Formula & Case & Functional & Remark & ⁷¹Ga C_Q [MHz] & EFG asymmetry parameter η \\
\hline
low-density a-InGaZnO$_{4}$ model with ρ = 4.75 g·cm⁻³ & Ga atom (bonded to 5 O; 3.94 Å from the defect) at interstitial H (charge -1; as a hydroxyl; nearest metals Ga at 2.4 Å, Zn at 2.6 Å, In at 2.6 Å, Ga at 3.0 Å and Ga at 3.1 Å) & r2SCAN meta-GGA & such values missed their lab check; a learned potential made the glass; metals trap two of the electrons, and in HSE06 such forms are almost never as stable as charge +1; includes a lasting rearrangement of the glass & -8.3 & 0.59 \\